Calculated properties

Calculations on the (10-10) surface of wurtzite CdTe [P63mc] (16.2 Å film) with PBEsol+D3(BJ) yield an ionization energy of 5.34 eV. Experiment gives CdTe (F-43m) an ionisation energy of 5.78 eV.
With HSE06, we obtain for a neutral silicon monovacancy in titanium orthosilicate [P-6m2, No. 187] (36-atom cell) a calculated widest gap near the Fermi level of 2.399 eV, a calculated gap between filled and empty levels of 0.928 eV, a net spin moment of the cell of 4 μB and a largest spin moment on one atom of 0.765 μB.